Calculated properties

We ran LDA on La-doped rutile TiO2 with 1 La replacing Ti and 1 interstitial H per 8 formula units (lowest-energy arrangement identified, zero stress, space group P1, ideal rutile cell setting with a ≤ b) (remark: the same calculation in r2SCAN+rVV10 missed its lab check; the rutile cell is partly reconstructed; undoped rutile TiO2 comes out much too soft) and found that its ω_soft (E ∥ a) is 231 cm^-1, its b-axis soft-mode frequency is 231 cm^-1, its frequency of the c-polarised soft phonon is 126 cm^-1, its fraction of the a-axis ionic permittivity due to the soft mode is 0.15, its soft-mode fraction of the ionic dielectric constant along b is 0.18 and its fractional soft-mode contribution to ε_ion along c is 0.13.